DFT results

hafnia (#137), Hf-site In (In_Hf)
functional: DFT-r2SCAN
distance between In and its nearest neighbor O in the -1 charge state: 2.11 angstrom
off-center displacement of In (charge state -1): 0.01 angstrom
distance between In and its nearest neighbor O in the -3 charge state: 2.48 angstrom
off-center displacement of In (charge state -3): 0.00 angstrom

reduced-density amorphous InGaZnO4 (ρ = 5.53 g cm⁻³), O atom (of a hydroxyl; neighbours In at 2.15 Å (which has 6 O), In at 2.19 Å (6 O), In at 2.48 Å (6 O); H at 0.964 Å; 0.96 Å from the defect) at interstitial H (charge +1; as a hydroxyl; nearest metals In at 2.6 Å, Zn at 2.7 Å, In at 2.8 Å, Ga at 3.0 Å and In at 3.1 Å)
functional: r²SCAN ΔSCF
remark: a learned potential made the glass; without the cell's charged background, about 0.2 eV higher per unit of positive charge
O 1s XPS binding energy shift vs. the mean over O atoms in the defect-free film: 1.41 eV